Q: What does optB88-vdW//rev-vdW-DF2 give for the reaction TiCpNCl3* → TiCpNCl2* + Cl* on N/Ti-terminated TiN(100) (remark: the same calculation in rev-vdW-DF2 missed its lab check)?
A: The Ea from the adsorbed reactant is 0.44 eV.

Q: What does ωB97M-V//ωB97X-D3(BJ) give for the gas-phase dissociation In(O)Me⁻ → InMe + O⁻ (remark: not checked against measurements)?
A: The 0 K dissociation energy is 2.62 eV.

Task: estimate the optB88-vdW//rev-vdW-DF2 result for the elementary step *CH₃CHCH₃ → *CH₃CCH₃ + *H on the Si/Ti-terminated (131) facet of TiSi₂ (C54 structure, a < b < c) (remark: not checked against measurements).
Answer: reaction energy at infinite separation of the adsorbed species 0.28 eV

Task: estimate the ωB97X-D3(BJ) result for gaseous AgCl(NH3) (name: amminechlorosilver).
Answer: ZPVE 1.076 eV, lowest harmonic frequency 92 1/cm and maximum harmonic vibrational wavenumber 3622 1/cm

Q: What does transition-state theory on r²SCAN+rVV10 give for the reaction [C5H14NSi]* + HfCp2Me2 → Me* + [C5H14NSi]Hf(C5H5)2Me* (HfCp2Me2 = bis(cyclopentadienyl)dimethylhafnium) at a full inhibitor layer of (dimethylamino)trimethylsilane (bound by SiMe3(NMe2) → SiC5H14N* + ½ H2; 2.0 per nm²) on clean W(110) surface (1.48 nm² supercell, gas pressure 10 Pa) (remark: not checked against measurements; from a constrained structure, not a true saddle; other bonds change too; the product can fall back, so it assumes a further step that takes 1 s; with estimated vibrations)?
A: The log10 of the net rate per site in s⁻¹ at 150 °C, for this reaction in the absence of competing ones is -17.8, the log10 of the net rate per site in s⁻¹ at 250 °C, for this reaction in the absence of competing ones is -15.2 and the log10 of the net rate per site in s⁻¹ at 350 °C, for this reaction in the absence of competing ones is -14.8.

Q: What does ωB97M-V/SMD//B3LYP-D4 give for the first transition state in the aqueous cleavage of the Ga-P bond of Ga(OH)2(H2O)-PH2 (a cluster model of GaP) by water (6 further explicit waters, in pure water, hydrolysis; at this point: 2 H transfers)?
A: The WBI of the Ga–P bond to the leaving group is 0.75, the IAO charge on the central Ga atom is 1.18 e and the IAO partial charge of the leaving phosphorus atom is 0.02 e.

Q: What does r²SCAN+rVV10 give for an unsupported 6-cation-layer (001) slab cleaved from ferroelectric o-ZrO₂ (Pca21) (polar axis c, with 2 × (O added as a peroxide) on each face per 27 Å² cell, faces named by its polarization as cut) (remark: not checked against measurements; the film left that phase as it relaxed, and what it became depends on the search)?
A: The effective coordination number (ECoN) of cation layer 1 from the positive polar face is 6.6, the effective coordination number (ECoN) of cation layer 2 from the positive polar face is 6.5, the effective coordination number (ECoN) of cation layer 3 from the positive polar face is 6.6, the effective coordination number (ECoN) of cation layer 4 from the positive polar face is 6.6, the effective coordination number (ECoN) of cation layer 5 from the positive polar face is 6.5 and the effective coordination number (ECoN) of cation layer 6 from the positive polar face is 6.6.

Task: estimate the LDA result for antipolar orthorhombic Pbca HfO₂ with a dysprosium cation fraction of 6.25% and a compensating oxygen-vacancy concentration of 1.56% of O sites (zero pressure, one Hf₃₀Dy₂O₆₃ SQS) (remark: not checked against measurements).
Answer: minimum pseudocubic lattice parameter 4.981 Å, intermediate pseudocubic lattice parameter 5.023 Å and longest pseudocubic lattice parameter 5.191 Å

Q: What does HSE06 (relaxed in HSE06) give for one added water molecule (whole or as two hydroxyls) in amorphous In-Ga oxide (In:Ga = 1:1) (at a site beside a void where it rests at charge 0 as two hydroxyls, with O bonded to Ga at 1.86 Å, In at 2.14 Å, and O bonded to Ga at 2.01 Å, In at 2.41 Å, In at 2.60 Å, Fermi level at the conduction band minimum, against water vapour) (remark: a learned potential made the glass; not checked against measurements, and a related check on crystals missed; without dispersion; one site in one model)?
A: The energy required to form the defect in charge state 0 is -0.39 eV.

Task: estimate the harmonic transition-state theory on optB88-vdW//rev-vdW-DF2 result for cyclo[CH₂CH₂CHCHCH]* decomposition to adsorbed cyclopentadiene and adsorbed atomic hydrogen on Si-terminated Mo₃Si(110) (remark: the same calculation in rev-vdW-DF2 missed its lab check on barriers).
Answer: log₁₀ of the forward rate constant kf (s⁻¹) at 200 °C 4.0, log₁₀ of the forward rate constant kf (s⁻¹) at 300 °C 5.4, log₁₀ of the forward rate constant kf (s⁻¹) at 400 °C 6.4 and log10 kb (s⁻¹ per site, unit coverages) at 300 °C 8.9

Task: estimate the PBE0-D3(BJ)//ωB97X-D3(BJ) result for the electron-attachment-induced fragmentation of vapor-phase GeH₂Cl₂ into GeH₂Cl⁻ and neutral Cl (remark: not checked against measurements).
Answer: 0 K thermochemical threshold energy 1.80 eV

Task: estimate the PBEsol result for layered hexagonal (held flat) Zn0.67Mg0.33O with Y on 4.17% of the cation sites and compensating vacancies on 2.08% of the cation sites (stress-free, one quasi-random Zn29Mg16Y2O48 cell) (remark: not checked against measurements).
Answer: lattice parameter a 3.468 Å and lattice parameter c 4.381 Å

Task: estimate the r²SCAN+rVV10 result for a single Cu atom adsorbed on Ru(0001) with 1/4 of the top-layer Ru atoms replaced by Cu (remark: this method missed its lab check on metal adatoms; the slab's magnetism may be an artefact; the added element's arrangement is assumed).
Answer: Eb of the adatom relative to the free atom (negative = bound) -3.550 eV

Q: What does r²SCAN ΔSCF give for Sn on In's site next to Zn on Ga's site in InGaZnO4 in P2/m (Ga and Zn ordered in rows, charge 0, on the In site with 6 O at 2.17 to 2.23 Å, atom: Sn with 6 O at 2.08 to 2.13 Å, part of the defect) (remark: such values missed their lab check, which had only other elements)?
A: The Sn 3d core-level shift with respect to Sn_Ga in the +1 charge state is -0.59 eV, the initial-state contribution to the Sn 3d core-level shift relative to substitutional Sn on the Ga site in charge state +1 is -0.56 eV and the final-state contribution to the Sn 3d core-level shift relative to Sn on the Ga site in charge state +1 is -0.03 eV.

Task: estimate the PBEsol on HSE06 geometries result for Ga on Hf's site in HfZrO4 in Pc (polar orthorhombic phase, Hf and Zr in alternate (001) planes, charge 0, spin 1/2, about C1 symmetry, nucleus: Zr with 7 O at 2.01 to 2.36 Å, 2.36 Å from the atom with the most spin) (remark: a lower, rearranged state exists; the isotropic part lacks core polarization).
Answer: ⁹¹Zr anisotropic hyperfine coupling constant b (A∥ = a + 2b) 0.33 MHz

Q: What does PBEsol give for Mn at the Ru/TiN coincidence phase boundary, (0001) plane of Ru against the Ti-terminated (111) plane of TiN (one impurity atom per 1.01 nm², near-coincidence match of 16:13 surface cells, in-plane rotation 13.9°, misfit accommodated by straining TiN 0.3% and 0.3%) (remark: the same calculation in r2SCAN missed its lab check; an idealized interface, with no sites tried inside the TiN; the conductor would break within itself first)?
A: The Rice-Wang strengthening energy per solute atom (positive = strengthening, negative = embrittling), solute remaining on the Ru surface is -0.05 eV.

Task: estimate the PBE0-D3(BJ)//ωB97X-D3(BJ) result for the Rh(O)H + H channel of gas-phase Rh(O)H₂ dissociation (remark: not checked against measurements).
Answer: bond dissociation energy at 0 K 2.39 eV

Task: estimate the PBEsol result for Hf₀.₅Zr₀.₅O₂:Ba (3.12 cat%) in the monoclinic P21/c phase with compensating V_O on 1.56% of sites (zero pressure, one Zr₁₆Hf₁₅BaO₆₃ SQS) (remark: not checked against measurements).
Answer: energy relative to the polar orthorhombic Pca2_1 phase -39.2 meV per formula unit

Task: estimate the RPBE//rev-vdW-DF2 result for Al/Co-terminated CoAl(110) with adsorbed AlClF₂ (remark: the same calculation in rev-vdW-DF2 missed its lab check on binding energies).
Answer: free energy of adsorption with harmonic vibrational contributions at 200 °C and 10 Pa 0.14 eV, free energy of adsorption with harmonic vibrational contributions at 300 °C and 10 Pa 0.40 eV and free energy of adsorption with harmonic vibrational contributions at 400 °C and 10 Pa 0.65 eV

Q: What does HISS give for O vacancy near the amorphous Al₂O₃/amorphous InGaZn₄O₇ interface (at a depth of 5.2 Å in amorphous Al₂O₃ from interface 1) (remark: one site in one model; shallow levels aren't counted; a nearby site is lower; a lower state of another sort isn't counted; includes a wider rearrangement of the stack; a lower structure may be missing)?
A: The Fermi-level-independent charge state in the band gap of amorphous InGaZn₄O₇ is 2 e.

Q: What does rev-vdW-DF2 give for the reaction WOF4* → WOF3* + F* on Si-terminated tetragonal WSi2(112) (remark: this method puts whole depositions too far uphill)?
A: The reaction energy at infinite separation of the adsorbed species is -2.41 eV.

Task: estimate the transition-state theory on PBE0-D3(BJ) with Lindemann falloff result for the gas-phase reaction Al(N(CH3)2)2Br → AlH(N(CH3)2)Br + CH3NCH2 (remark: the same calculation in ωB97M-V missed its lab check on main-group rates; the saddle lies below the separated products).
Answer: log10 of the rate coefficient in s⁻¹ at 300 °C with N₂ as bath gas at 100 Pa -1.9

Task: estimate the LDA result for tetragonal (P42/nmc) Hf0.5Zr0.5O2 with uncompensated vacancies on 4.69% of the O sites (stress-free, one quasi-random Hf16Zr16O61 cell) (remark: not checked against measurements).
Answer: mean high-frequency relative permittivity 6.35

Q: What does HSE06 give for wurtzite AlN doped with Hf (6.25% of cation sites), charge-compensated by cation vacancies (2.08% of cation sites) (zero pressure, one Al₄₄Hf₃N₄₈ SQS) (remark: the same calculation in r2SCAN+rVV10 missed its lab check)?
A: The kt² is 9.5 %.

Q: What does HSE06 on r²SCAN+rVV10 geometries give for an unsupported (101) thin film of polar orthorhombic HfO₂ (space group Pmn21) with a thickness of 6 metal-atom layers (indexed on a 3.4 × 5.1 × 3.8 Å cell, 1×2 cell, with 1 × (O²⁻ added on the positive face and O²⁻ taken off on the negative face) per 52 Å² cell) (remark: this method missed its lab check; it may have no barrier to the lower form; only metastable; the k-mesh can miss a band edge)?
A: The ionization energy from the bulk VBM at the positive polar surface is 9.65 eV and the E_vac − E_VBM(bulk) at the negative polar surface is 9.01 eV.

Task: estimate the HISS result for interstitial O near the interface of SiO2 on Si3N4 (3.2 Å into the amorphous Si3N4 from interface 1, bonded to 2 Si at charge 0, bonded to 2 Si at charge -2, Fermi level at the VBM of amorphous Si3N4, against O2 molecules) (remark: one site in one model; probably a metastable form; not converged with the cell's size; not checked against measurements).
Answer: formation energy of the -2 charge state 2.15 eV

Task: estimate the r²SCAN result for an O atom (bonded to 1 In and 2 Ga at 1.89 to 2.13 Å) in non-crystalline In–Ga–Zn oxide with [In]:[Ga]:[Zn] = 3:1:2 (non-defective cell, melt-quench realization 2) (remark: such values missed their lab check; a learned potential made the glass).
Answer: oxygen-17 quadrupolar coupling C_Q 4.23 MHz and electric-field-gradient (EFG) asymmetry η 0.55

Q: What does ωB97M-V//ωB97X-D3(BJ) give for the gas-phase dissociation Si2H5(NiPr2)⁺ → SiH3SiHN(CH(CH3)2)2 + H⁺ (parent molecule: (diisopropylamino)disilane) (remark: not checked against measurements)?
A: The 0 K dissociation energy is 9.60 eV.

Task: estimate the DD-PBE0 on HSE06 geometries result for a substitutional Re atom in diamond cubic Si (charge 0, spin 1/2, about D2d symmetry, nucleus: Si with 4 Si at 2.35 to 2.36 Å, 3.86 Å from the atom with the most spin, mean of 8 alike) (remark: a mean over unlike nuclei or directions; the isotropic part lacks core polarization).
Answer: ²⁹Si isotropic hf coupling (Axx + Ayy + Azz)/3 -17.5 MHz and ²⁹Si anisotropic hyperfine parameter b (with A∥ = a + 2b) -2.20 MHz

Q: What does r²SCAN give for O on N's site in wurtzite GaN in P63mc (charge +1, C3v symmetry)?
A: The average distance between the defect O atom and 4 neighboring Ga atoms is 2.029 Å and the total spin magnetic moment is 0 μB.

Task: estimate the r²SCAN+rVV10 on rescaled rev-vdW-DF2 geometries result for substitutional Br at a lattice site 2.2 Å below the stepped Rh(211) surface (remark: the same calculation in rev-vdW-DF2 missed its lab check on pure metals; the slab may have a lower magnetic state).
Answer: energy to replace one rhodium atom with bromine, referred to gaseous HBr less half a molecule of H₂ and to solid rhodium 2.99 eV and segregation energy ΔE_seg referenced to a like site 4.5 Å beneath the surface (negative values favour this site) -0.51 eV

Q: What does PBE0-D3(BJ) on r²SCAN+rVV10 geometries give for the reaction Si-F + H2O → Si-OH + HF of one molecule with one Si-F bond in amorphous silicon oxyfluoride (SiOF) whose F atomic fraction is 7% (represented by Si₃₆F₈O₆₈) (at one Si–F bond of length 1.58 Å chosen for an energetically low product, with nearest neighbours 1 F and 3 O for the attacked atom and 1 Si for the leaving atom) (remark: the same calculation in r2SCAN+rVV10 missed its lab check on reaction energies; the glass is a bond-switching model)?
A: The energy of reaction (referenced to the free gas and pristine glass, with the byproduct desorbed to the gas phase, negative when favorable) is 0.22 eV.